Simulation summary

crystal & symmetry & case & functional & remark & result \\
\hline
NpOI & P4/nmm & - & r2SCAN+D3(BJ) & doubtful & density of electronic states g(E) within roughly 0.2 eV on either side of the Fermi level 1.013 states/eV per atom; electron spin polarization in an energy window around E$_{F}$ 100 % \\
Pu2Ni2Sn & P4/mbm & - & DFT (LDA) & not the ground state & density of electronic states g(E) within roughly 0.2 eV on either side of the Fermi level 3.186 states/eV per atom; electron spin polarization in an energy window around E$_{F}$ 83.33 %; largest single-site spin moment (m$_{max}$) 4.561 μB \\
WMoCrC$_{3}$ & P3m1 & (11-20) slab, 4.3 Å thick film & HSEsol & - & density of electronic states g(E) within roughly 0.2 eV on either side of the Fermi level 0.382 states/eV per atom \\
Ti5In2Bi & I4/mmm & (100) surface, 4.2 Å film & DFT-HSE06 & - & density of electronic states g(E) within roughly 0.2 eV on either side of the Fermi level 0.554 states/eV per atom \\
Ti$_{4}$CSb$_{2}$ & I4/mmm & (001) slab, 14.0 Å thick film & DFT-PBEsol & - & density of electronic states g(E) within roughly 0.2 eV on either side of the Fermi level 0.984 states/eV per atom \\
TaCo$_{4}$Al$_{5}$ & P4/mmm & (110) slab, 8.0 Å thick film & DFT-PBEsol & - & density of electronic states g(E) within roughly 0.2 eV on either side of the Fermi level 0.700 states/eV per atom \\
LaIrZn & - & (11-20)-oriented film, ca. 11 Å thick, outermost iridium exchanged for platinum & N12 & - & density of electronic states g(E) within roughly 0.2 eV on either side of the Fermi level 0.689 states/eV per atom \\
CeCoSb$_{2}$ & P4/nmm & - & DFT (LDA) & - & density of electronic states g(E) within roughly 0.2 eV on either side of the Fermi level 1.079 states/eV per atom; electron spin polarization in an energy window around E$_{F}$ -4.74 %; largest single-site spin moment (m$_{max}$) 0.936 μB \\
Au$_{3}$Ga$_{2}$Al & Pmmn & (001) slab, 5.2 Å thick film & N12 & - & density of electronic states g(E) within roughly 0.2 eV on either side of the Fermi level 0.337 states/eV per atom \\
Al$_{2}$B$_{2}$N$_{3}$As & Cm & - & BLYP & - & density of electronic states g(E) within roughly 0.2 eV on either side of the Fermi level 0.114 states/eV per atom \\
Mn$_{2}$Fe$_{2}$Co & R-3m & (10-11) slab, 8.4 Å thick film & DFT-PBEsol & doubtful & density of electronic states g(E) within roughly 0.2 eV on either side of the Fermi level 1.330 states/eV per atom; electron spin polarization in an energy window around E$_{F}$ -19.04 %; largest single-site spin moment (m$_{max}$) 2.652 μB \\
zirconium ditelluride & C2/m & (001) slab, 14.5 Å thick film & DFT-HSE06 & - & density of electronic states g(E) within roughly 0.2 eV on either side of the Fermi level 0.245 states/eV per atom \\
LaNi$_{4}$In$_{6}$ & I-42m & (001) slab, 14.2 Å thick film & DFT-HSE06 & - & density of electronic states g(E) within roughly 0.2 eV on either side of the Fermi level 0.537 states/eV per atom \\
SrIr4Ga2Ge4 & - & (001) film, about 9 Å thick (on the ordered crystal's own axes), with Pb for the outermost Ge & optB88-vdW & - & density of electronic states g(E) within roughly 0.2 eV on either side of the Fermi level 0.396 states/eV per atom \\
HfNiGe & Pnma & (100) slab, 9.7 Å thick film & DFT-r2SCAN & - & density of electronic states g(E) within roughly 0.2 eV on either side of the Fermi level 0.507 states/eV per atom \\
Zr$_{2}$CuZn$_{6}$ & - & (0001)-oriented film, ca. 11 Å thick, in the ordered crystal's own setting, outermost Zn sites occupied by Ag & N12 & - & density of electronic states g(E) within roughly 0.2 eV on either side of the Fermi level 0.662 states/eV per atom \\
Rh$_{2}$Pt & I4/mmm & - & DFT (LDA) & - & density of electronic states g(E) within roughly 0.2 eV on either side of the Fermi level 1.570 states/eV per atom; mean Fermi velocity ⟨v$_{F}$⟩ 4.280 10⁵ m/s \\
Ir$_{4}$Ni & R-3m & (0001) slab, 10.7 Å thick film & r2SCAN+rVV10 & - & density of electronic states g(E) within roughly 0.2 eV on either side of the Fermi level 1.482 states/eV per atom \\
AuAg & Pmma & - & r2SCAN+SOC & - & density of electronic states g(E) within roughly 0.2 eV on either side of the Fermi level 0.255 states/eV per atom; mean Fermi velocity ⟨v$_{F}$⟩ 12.23 10⁵ m/s \\
Fe$_{5}$Pt & R-3m & - & DFT-PBEsol & not the ground state & density of electronic states g(E) within roughly 0.2 eV on either side of the Fermi level 1.079 states/eV per atom; electron spin polarization in an energy window around E$_{F}$ -19.66 %; C11 131.6 GPa; C12 135.7 GPa; C13 137.2 GPa; C33 200.8 GPa \\
Hf$_{2}$GaC & P6$_{3}$/mmc & (11-20) slab, 8.1 Å thick film & DFT-HSE06 & - & density of electronic states g(E) within roughly 0.2 eV on either side of the Fermi level 0.518 states/eV per atom \\
Mo$_{2}$CoB$_{2}$ & Immm & (100) slab, 7.9 Å thick film & DFT-r2SCAN & doubtful: the cells may differ in a second way, such as a distortion that only some of them made, so their differences needn't come from the stated change & density of electronic states g(E) within roughly 0.2 eV on either side of the Fermi level 0.676 states/eV per atom \\
Ta$_{2}$MnRu & P4/mmm & (110) slab, 4.3 Å thick film & DFT-r2SCAN & - & density of electronic states g(E) within roughly 0.2 eV on either side of the Fermi level 0.841 states/eV per atom; electron spin polarization in an energy window around E$_{F}$ -38.80 %; largest single-site spin moment (m$_{max}$) 2.252 μB \\
VCuAl & P4/nmm & - & DFT-HSE06 & - & density of electronic states g(E) within roughly 0.2 eV on either side of the Fermi level 0.341 states/eV per atom \\
FePt$_{5}$ & P4/mmm & (110) slab, 7.7 Å thick film & SCAN+rVV10 & doubtful & density of electronic states g(E) within roughly 0.2 eV on either side of the Fermi level 0.980 states/eV per atom \\
Ti6Sn2O & Fm-3m & - & DFT (LDA) & - & density of electronic states g(E) within roughly 0.2 eV on either side of the Fermi level 1.283 states/eV per atom \\
MgSc$_{2}$Hf & R-3m & - & r2SCAN+SOC & - & density of electronic states g(E) within roughly 0.2 eV on either side of the Fermi level 1.178 states/eV per atom; mean Fermi velocity ⟨v$_{F}$⟩ 1.923 10⁵ m/s \\
Mg4Co & C2/c & - & HISS & - & density of electronic states g(E) within roughly 0.2 eV on either side of the Fermi level 0.310 states/eV per atom; electron spin polarization in an energy window around E$_{F}$ -9.85 %; largest single-site spin moment (m$_{max}$) 1.841 μB \\
Sc$_{4}$RhAu$_{2}$Ag & R-3m & - & DFT (LDA) & - & density of electronic states g(E) within roughly 0.2 eV on either side of the Fermi level 0.805 states/eV per atom \\
VPd$_{2}$ & Immm & (100) slab, 9.4 Å thick film & HISS & - & density of electronic states g(E) within roughly 0.2 eV on either side of the Fermi level 0.539 states/eV per atom \\
Ca$_{2}$Pd$_{2}$Ag & Immm & (100) slab, 6.7 Å thick film & DFT-PBEsol & - & density of electronic states g(E) within roughly 0.2 eV on either side of the Fermi level 0.491 states/eV per atom \\
MgVRu$_{2}$ & P4/mmm & (110) slab, 6.3 Å thick film & DFT-HSE06 & doubtful & density of electronic states g(E) within roughly 0.2 eV on either side of the Fermi level 0.600 states/eV per atom \\